Simulation summary

compound & case & functional & remark & result \\
\hline
fluorinated anatase TiO2(101), with 5.2 terminal F and 5.2 bridging F per nm² & surface F atom (bonded to Ti; level with the surface's top heavy atom; one of 6 alike) & r2SCAN+rVV10 & - & F–Ti bond length 1.75 Å \\
amorphous Al2O3 with 7.2 OH per nm² & F atom (bonded to Ti; one of 3 alike) of intact adsorbed TiF4, coverage 0.90 per nm² & r2SCAN+rVV10 & one small patch, and a learned potential made the glass; the surface is metastable, as it has a lower form; partly dissociated, with a bond stretched by over 18%; a bond of the surface opens & F–Ti bond length 1.79 Å; Δz above the uppermost heavy atom of the adsorbate-free surface -0.1 Å \\
bare, unpassivated (100) TiN & F atom (bonded to Ti of the surface; one of 3 alike) of reacted ClF3 (split into Cl (on Ti) and 3 × F (on Ti)), coverage = 0.86/nm2 & r2SCAN+rVV10 & other products may be lower & F(adsorbate)-Ti(surface) bond distance 1.79 Å; Δz above the uppermost heavy atom of the adsorbate-free surface 2.0 Å \\
bare RuAl(110) & F atom (bonded to Ti, and to Ru of the surface) of intact adsorbed TiF4, coverage 1.00 per nm² & r2SCAN+rVV10 & - & F–Ti bond length 1.90 Å; F(adsorbate)-Ru(surface) bond distance 2.18 Å; Δz above the uppermost heavy atom of the adsorbate-free surface 2.2 Å \\